Calculated properties

* Ru2CoCu5 [P3m1, No. 156]: vdW-DF-C09 (remark: doubtful: it includes the strain energy of another functional's geometry) formation energy from the elements 0.19 eV per atom
* In3Ga4P6As [R3m, No. 160], biaxial ε_∥ = +2%, (0001) plane: r²SCAN average volume per atom 23.7 Å3/atom
* Rb2CaMgAs2 [P-4m2]: DFT-LDA formation energy from the elements -0.80 eV per atom
* CaO2 (calcium dioxide) [I4/mmm, No. 139], pressure: 12 GPa: HSE average volume per atom 10.9 Å3/atom
* Mg2ZnBN3 [P63/mmc], -1.5% biaxial strain in the (0001) plane: r²SCAN average volume per atom 11.8 Å3/atom
* Li14Mn2O9 [P-3, No. 147], biaxial ε_∥ = +2%, (0001) plane: HSE average volume per atom 9.5 Å3/atom
* AgCu3Zn4 [P4/mmm]: DFT-LDA computed bandgap energy 0.00 eV
* ZrTi2VC4 [C2/m, No. 12], biaxial ε_∥ = -3.6%, (001) plane: r²SCAN average volume per atom 10.1 Å3/atom
* TaNiTe5 [Cmcm, No. 63]: HSE (remark: doubtful) electronic DOS in a window of about ±0.4 eV centered on the Fermi energy 0.238 states/eV per atom
* AuNi4In [Cmmm]: PET-OMat-S (machine-learned potential) formation energy from the elements -0.01 eV per atom
* FeRh4AuGa2 [P4/mmm], -3% biaxial strain in the (001) plane: PET-OMat-S (machine-learned potential) (remark: doubtful: it relaxed to a cell whose proportions differ from the given one's by over 8%) average volume per atom 14.3 Å3/atom
* CdBe3S3Se [Pmm2, No. 25]: revPBE0 computed smallest valence-to-conduction band gap at the same k-point 4.429 eV
* Sr3LaRuZnO8 [Amm2, No. 38], biaxial ε_∥ = -1.6%, (100) plane: HSE largest local magnetic moment (spin contribution) 2.109 μB
* HfV4Mo [Cmmm, No. 65]: GGA-PBEsol wavenumber of the lowest-lying optical phonon at the Brillouin zone centre (negative if imaginary) 116.5 1/cm
* CaAs [F-43m]: r²SCAN electronic DOS in a window of about ±0.2 eV centered on the Fermi energy 3.762 states/eV per atom, ⟨v_F⟩ 0.765 10⁵ m/s, E − E(P-62m) 905.0 meV atom⁻¹
* K2PdHg2Cl8 [C2/m, No. 12]: GGA-PBEsol average volume per atom 26.3 Å3/atom